DFT results

ordered Hf0.25Ti0.75O2 (I-42m) by PET-MAD-S 1.6 (machine-learned potential) (remark: doubtful: the cell and its end members may not have kept one structure) => excess enthalpy over a mechanical mixture of P42/nmc HfO2 and P42/nmc TiO2 -13.98 meV per atom